Cd5ZnSSe5 in P3m1, -3% biaxial strain in the (0001) plane, other dimensions held by GGA-PBEsol → hole effective mass (harmonic mean over directions) 0.190 m0, mean biaxial stress (tension positive) -4.006 GPa
AuScO2 in R-3m by r2SCAN meta-GGA → enthalpy of formation -2.44 eV/atom
YbOCl in R-3m, -1% uniaxial strain along [11-20] by rev-vdW-DF2 → atomic volume 18.1 Å^3/atom
Ti2Ir2Co2CdGa in P-4m2 by PET-OMat-S (machine-learned potential) → atomic volume 14.3 Å^3/atom
NaAg2AlCl6 in R3, +0.8% biaxial strain in the (10-10) plane by PET-MAD-S 1.6 (machine-learned potential) → strain-induced change in total energy 0.349 meV atom⁻¹, mean biaxial stress (tension positive) 0.327 GPa
Mo4Ag in I4/m by EAM (force field) (remark: without LO-TO splitting) → highest Γ-point phonon frequency 251 1/cm
V2C in P-3m1 by WC → DOS within ~0.2 eV of E_F 0.526 states/eV per atom
Rb2HgF6 in Fm-3m by GGA-PBEsol → DOS within ~0.2 eV of E_F 0.968 states/eV per atom
IrSnTe4 in P2/m by rVV10 (remark: without LO-TO splitting) → highest Γ-point phonon frequency 160 1/cm
HfSe2 in P42/nmc by HSE06 hybrid DFT → density 7.891 g/cm^3, average nearest-neighbour interatomic distance 2.663 angstrom, lattice parameter along the a axis 4.593 angstrom, unit cell dimension c 6.713 angstrom, average of the 2 shortest interatomic distances from the Se site 2.663 angstrom; vs observed: HfSe2 (P-3m1): density 7.46 g/cm³
FePt3Pd12 in P4/mmm by SOGGA11 → DOS within ~0.4 eV of E_F 1.424 states/eV per atom, spin polarization near the Fermi level -7.44 %, largest single-site spin moment (m_max) 3.247 μB
C16H14IN3Te2 in P1 by HSE06+D3(BJ) → calculated minimum vertical band gap 3.031 eV
Zn2SeO in P-4m2 by MACE-MPA-0 (machine-learned potential) → atomic volume 17.1 Å^3/atom
Ni3AuSn2Sb in Cm, +3% biaxial strain in the (001) plane by HSE06 hybrid DFT → DOS within ~0.2 eV of E_F 0.348 states/eV per atom
V4CoNi3Si4 in Pmm2, at 8 GPa by HISS → DOS within ~0.4 eV of E_F 0.258 states/eV per atom
NbMoW5 in Cm, -3% biaxial strain in the (001) plane by GGA-PBEsol (remark: doubtful: it relaxed to a cell whose proportions differ from the given one's by over 8%) → DOS within ~0.2 eV of E_F 0.407 states/eV per atom, strain-induced change in total energy 44.96 meV atom⁻¹, mean biaxial stress (tension positive) -15.20 GPa